DFT results

Ba2NiCu3Si2 [P3m1] by HSE06 → C33 111.1 GPa, C44 10.74 GPa, ν_VRH 0.308
trigonal FrKNaP [P-3m1] by PBEsol → K0 7 GPa
orthorhombic CaMn2O3 [Immm] by PBEsol → highest spin moment of any atom 4.373 μB
orthorhombic Lu2O7ScTa [Cmcm] by HSE06 → computed minimum direct energy gap 4.549 eV
tetragonal Cu2Ga2La [P4/nmm] by r2SCAN → atomic volume 18.3 A^3/atom
tetragonal CuHf5Mn4 [P4/mmm], -1.2% uniaxial strain along [110] by HSEsol → computed VBM–CBM gap 0.00 eV
cubic N2Si [Pa-3], +2.4% uniaxial strain along [001] by HSE12 → computed VBM–CBM gap 7.18 eV
Mg2SnSe4 [Fd-3m] by LDA → heat of formation -0.82 eV per atom
simple cubic phosphorus by rev-vdW-DF2 → optical reflectivity at a wavelength of 589 nm 74.85 %, 589 nm refractive index 1.859, extinction coefficient at 589 nm 4.624, 193 nm refractive index 1.950, extinction coefficient at 193 nm 2.909 [observed: P (cubic): refractive index = 2.12 (at 589 nm)]
orthorhombic Al5As5InN [Pmm2] by PBEsol → lowest ω_opt(Γ) (< 0 if imaginary) 51.47 1/cm
rhombohedral C3H12AlN [R3m], +1.2% biaxial strain in the (11-20) plane by PET-OMat-S+D3(BJ) (machine-learned potential) → atomic volume 9.6 A^3/atom
trigonal AlAs3In3N [P3m1], +2.4% biaxial strain in the (0001) plane by GFN1-xTB (tight binding) → energy relative to the unstrained structure 6.715 meV atom⁻¹, avg. in-plane stress (+ = tension) 2.010 GPa
orthorhombic titanium triselenide [Cmcm] by GFN1-xTB (tight binding) → density of states within about 0.2 eV of the Fermi energy 0.235 states/eV per atom
tetragonal HgPbS2 [P-4m2] by PBEsol (remark: doubtful) → reciprocal of the direction-averaged inverse hole effective mass 1.000 mₑ
tetragonal MnNa3O4 [I-42m] by TM → magnetic moment per atom 0.25 μB/atom
monoclinic Hf2KO6Pb [C2/c] by r2SCAN → heat of formation -2.74 eV per atom
orthorhombic IrRhSr2Zn4 [Amm2] by PBEsol (remark: without LO-TO splitting) → highest optical phonon frequency at Γ 207 1/cm
Ba2Ca2PBiS [I4mm] by MACE-MPA-0+D3(BJ) (machine-learned potential) (remark: without LO-TO splitting) → highest optical phonon frequency at Γ 382 1/cm
tetragonal AuMn2RuSb2 [P-4m2] by WC → magnetic moment per atom 1.18 μB/atom
Rb4AgI5 [Immm] by PET-OMat-S+D3(BJ) (machine-learned potential) (remark: without LO-TO splitting) → highest optical phonon frequency at Γ 104 1/cm
monoclinic Hg3MgS2SeTe [Pm] by PET-OMat-S (machine-learned potential) → heat of formation -0.38 eV per atom
monoclinic BaBi4CaSr2Zn2 [Cm], +3% biaxial strain in the (001) plane, other dimensions held by r2SCAN → energy relative to the unstrained structure 14.96 meV atom⁻¹, avg. in-plane stress (+ = tension) 2.266 GPa
W2Zr3C5 [R-3m] by PET-OMat-S (machine-learned potential) → K0 263 GPa
rhombohedral AsGa2In2Sb3 [R-3m], -1.5% uniaxial strain along [0001] by r2SCAN → energy relative to the unstrained structure 0.741 meV atom⁻¹, uniaxial tensile stress (negative in compression) -0.613 GPa